WPt2Ge3 (Pmc21), (110) surface, 10.1 Å film by r²SCAN+SOC (remark: doubtful: it includes the strain energy of another functional's geometry) -> surface energy γ 1.54 J m⁻²
(101)-oriented TiBi₂ surface (I4/mcm, no. 140), 6.7 Å film by MACE-MPA-0 (machine-learned potential) -> surface energy γ 0.59 J m⁻²
Ti6WO12 (R-3), (11-20) surface, 9.0 Å film by DFT-PBEsol -> surface energy γ 0.99 J m⁻²
(110)-oriented YbPb surface (P4/mmm, no. 123), 12.5 Å film by hybrid DFT (HSE06) (remark: doubtful: it includes the strain energy of another functional's geometry) -> surface energy γ 0.50 J m⁻²
LaNiCu2 (P-1), (001) surface, 12.0 Å film by DFT (r2SCAN) -> surface energy γ 1.21 J m⁻²
(112̄0)-oriented HgGe₂S₂ surface (R3̄m, no. 166), 7.1 Å film by optB88-vdW (remark: doubtful: it includes the strain energy of another functional's geometry) -> surface energy γ 0.50 J m⁻²
(100)-oriented Ca₂Pd₆Sb surface (C2/m, no. 12), 14.2 Å film by hybrid DFT (HSE06) (remark: doubtful: it includes the strain energy of another functional's geometry) -> surface energy γ 1.06 J m⁻²
(010)-oriented Y₆C₂N surface (C2/m, no. 12), 7.1 Å film by BEEF-vdW (remark: doubtful: it includes the strain energy of another functional's geometry) -> surface energy γ 1.31 J m⁻²
Al5P2As3 (C2), (100) surface, 17.7 Å film by DFT (LDA) (remark: doubtful: it includes the strain energy of another functional's geometry) -> surface energy γ 1.65 J m⁻²
Cd4ZnS4Te (I-4m2), (100) surface, 6.2 Å film by DFT-PBEsol (remark: doubtful: the cells may differ in a second way, such as a distortion that only some of them made, so their differences needn't come from the stated change) -> surface energy γ 0.41 J m⁻²
(100)-oriented Cr₂MnZnF₈ surface (C2/m, no. 12), 10.2 Å film by r²SCAN+rVV10 (remark: not the ground state; doubtful: it includes the strain energy of another functional's geometry) -> surface energy γ 0.81 J m⁻²
(010)-oriented Pb₄SnS₂Se₃ surface (Cm, no. 8), 8.5 Å film by PET-OMat-S (machine-learned potential) -> surface energy γ 0.21 J m⁻²